Computed values

Compound & Symmetry & Case & Method & Remark & top zone-centre optical mode [cm^-1] \\
\hline
ordered Ge0.375Si0.625 & P3m1 & -0.5% biaxial strain in the (0001) plane & DFT-PBEsol & without LO-TO splitting & 488 \\
ordered PtNiGe0.5Si1.5 & Pm & - & PET-OMat-S (machine-learned potential) & without LO-TO splitting & 387 \\